Calculated properties

Calculations on the reaction SiH3* → SiH2* + H* (decomposition of an adsorbed fragment; the group's H moves to a surface Si atom that is three or more bonds from its site, and its Si atom bonds to a surface Si atom that is two bonds from its site) at the two atoms of one dimer (Si-SiH3 and Si-H) on otherwise adsorbate-free Si(001)-2×1 at −3.0% in-plane strain (2.22 nm² cell) with r²SCAN+rVV10 (remark: a state with two lone dangling bonds may have a lower, spin-polarized form) yield a difference in zero-point energy between products and reactants (products minus reactants) of 0.02 eV. With r²SCAN+rVV10, we obtain for the reaction GeH2(g) → GeH2* (addition to dangling bonds; the Ge atom bridges the two sites) at neighbouring atoms of two dimers in one row (bare Ge and bare Ge) on clean Si(001)-2x1 (2.36 nm² cell) (remark: a state with two lone dangling bonds may have a lower, spin-polarized form) a change in zero-point energy from the separated reactants to the product of 0.14 eV.